Compound; Space group; Method; Result; experiment
Zr2GeSi3; Pmmn; DFT (r2SCAN); "crystal density 5.49 g/cm^3; ΔE vs. competing phases 21 meV/atom; cohesive energy 5.51 eV per atom; DOS at the Fermi level 0.21 per eV per atom"; -
YMgGa; P6̄2m; DFT (r2SCAN); "crystal density 4.50 g/cm^3; ΔE vs. competing phases -50 meV/atom; cohesive energy 3.47 eV per atom; DOS at the Fermi level 0.11 per eV per atom"; -
Li3ScBi2; P-3m1; DFT (r2SCAN); "crystal density 6.33 g/cm^3; ΔE vs. competing phases 13 meV/atom; DOS at the Fermi level 0.08 per eV per atom"; -
BaLa3Te4; Cmmm; r2SCAN+rVV10; "crystal density 6.21 g/cm^3; ΔE vs. competing phases 33 meV/atom; cohesive energy 4.99 eV per atom; DOS at the Fermi level 0.58 per eV per atom"; -
zirconium disulfate; Pnma; DFT (r2SCAN); "crystal density 3.63 g/cm^3; ΔE vs. competing phases -108 meV/atom; cohesive energy 5.16 eV per atom"; density 3.71 g/cm³ (α, single crystal, direct density measurement)
Zr₃NbC₄; R3̄m; DFT (r2SCAN); "crystal density 6.85 g/cm^3; ΔE vs. competing phases 7 meV/atom; cohesive energy 7.67 eV per atom; DOS at the Fermi level 0.25 per eV per atom"; -
Mn2VAl; Fm-3m; DFT (r2SCAN); "crystal density 5.62 g/cm^3; cohesive energy 4.04 eV per atom; DOS at the Fermi level 0.418 per eV per atom"; -
Mg2PbBi2; P-3m1; optB86b-vdW; "crystal density 7.19 g/cm^3; ΔE vs. competing phases 6 meV/atom"; -